crystal  symmetry  case  method  remark  result
perovskite CoNaF₃(0 0 1) slab  -  thickness t = 10.7 Å  HISS  not the ground state  total magnetic moment per atom 0.60 μB per atom
MgFe2  P63/mmc  (10-10) surface, 4.1 Å film  HSE06  -  total magnetic moment per atom 1.92 μB per atom
orthorhombic ZnCd₅S₄Se₂  Pmm2  -  HSE06  -  E_f -0.76 eV/atom
rhombohedral Zr₂HfAl₄C₆  R3m  -  r2SCAN+SOC  -  density of states within about 0.4 eV of the Fermi energy 0.132 states/eV per atom
NdTe  -  (001) film, about 10 Å thick, with La for the outermost Nd  PBEsol  -  mean nearest-neighbor separation 3.095 Å; thickness d from the bottommost to the topmost atom 6.707 Å; distance from a substituent to the closest unsubstituted atom of the slab 3.019 Å
tetragonal ZnBe₃O₄(1 0 0) slab  I-42m  thickness t = 6.0 Å  HSE06  -  electron affinity (EA) 5.75 eV
orthorhombic Sn₃Au₃K(1 0 0) slab  Pmmn  thickness t = 4.7 Å  HSE06  -  E_vac − E_VBM 3.51 eV
AgGa6  P4/mmm  neutral Ga vacancy (8-fold site), 28-atom cell, Ga-rich  r2SCAN  doubtful  formation energy 0.33 eV
hexagonal Fe₃VTa₂  P6₃/mmc  neutral iron vacancy, 36-atom cell, chemical potentials of the pure elements  vdW-DF2  doubtful: it includes the strain energy of another functional's geometry  formation energy 1.77 eV
orthorhombic Pt₂Mg₅Ba  Immm  -  r2SCAN+SOC  -  density of states within about 0.2 eV of the Fermi energy 0.519 states/eV per atom
monoclinic W₂Sc₂C₃(1 1 0) slab  C2/m  thickness t = 9.1 Å  HSE06  -  density of states within about 0.2 eV of the Fermi energy 0.436 states/eV per atom
θ-MnN  I4/mmm  Zn substituting for Mn, 1 in 16  HSE06  -  substitution energy E_sub 1.36 eV